Computed values

IrAsTe, thin (010)-oriented layer, roughly 12 Å in thickness, outermost Te sites occupied by S / HISS / calculated band gap 1.8 eV
ordered In0.5Ga0.5Sb (Pmc2_1, orthorhombic) / PET-MAD-S 1.6 (machine-learned potential) / bulk modulus 45 GPa